monoclinic ordered K0.5Rb2.5CuBr2 (C2/m) was studied in DFT-PBEsol, where its minimum optical phonon frequency ω_min at the Γ point (imaginary modes negative) equals 39.92 cm-1, its direction-averaged optical dielectric constant equals 3.234 and its n_avg (long-wavelength limit, mean over directions) equals 1.798.
Within DFT (r2SCAN), cubic Rb3SbTe4 (I-43m) is found to have a mh* (harmonic average over directions) of 1.135 mₑ, an elastic tensor component C11 of 22.26 GPa, an elastic tensor component C12 of 5.29 GPa and an elastic tensor component C44 of -0.23 GPa.